Calculated properties

| formula | symmetry | system | theory | remark | maximum zone-center phonon frequency (no LO-TO splitting) [cm^-1] |
|---|---|---|---|---|---|
| In5AlAs3Bi3 | P3m1 | -2% uniaxial strain along [11-20] | PET-OMat-S+D3(BJ) (machine-learned potential) | without LO-TO splitting | 340 |
| NiCuAg3 intermetallic | Cm | pressurized to 16 GPa | PBEsol | without LO-TO splitting | 248 |
| InSbSe3 | Cmc2_1 | uniaxially strained by +1.5% along [100] | MACE-MPA-0+D3(BJ) (machine-learned potential) | without LO-TO splitting | 208 |
| InGa2Al2P5 | I-4m2 | - | GFN1-xTB (tight binding) | without LO-TO splitting | 397 |
| Ba2CN2Br2 | C2/m | - | PBEsol | without LO-TO splitting | 1987 |
| InGaS3 (indium gallium sulfide) | P6_3/mmc | - | MACE-MPA-0 (machine-learned potential) | without LO-TO splitting | 331 |
| Al3SbTe2 | Immm | - | r²SCAN | without LO-TO splitting | 220 |
| zinc orthovanadate | P-1 | - | r²SCAN | without LO-TO splitting | 908 |
| ScNaTe2 (scandium sodium telluride) | P-42_1m | - | PBEsol | without LO-TO splitting | 259 |
| AgSbAs2 | I-42d | - | PBEsol | without LO-TO splitting | 206 |
| WTeCl4 | P-1 | - | PET-OMAD-S+D3(BJ) (machine-learned potential) | without LO-TO splitting | 377 |
| Ru3Cu intermetallic | Pmmm | - | r²SCAN | without LO-TO splitting | 242 |